DFT results

r²SCAN predicts that trigonal SnSi<sub>3</sub> (space group P-3m1) has a unit-cell edge length a of 4.025 Å, a unit cell dimension c of 13.38 Å, a density of 3.591 g/cc, a mean NN distance of 2.420 Å, a distance from silicon to the closest atom in its first coordination shell of 2.361 Å and a largest Si–ligand distance in the first coordination shell of 2.609 Å. r²SCAN gives tetragonal K<sub>2</sub>FeGeTe<sub>4</sub> (space group I-42m) (-1% uniaxial strain along [001]) a unit-cell edge length a of 8.610 Å, a unit cell dimension c of 7.050 Å, a density of 4.557 g/cc, a mean NN distance of 2.858 Å, a distance from germanium to the closest atom in its first coordination shell of 2.647 Å and a largest Ge–ligand distance in the first coordination shell of 2.647 Å.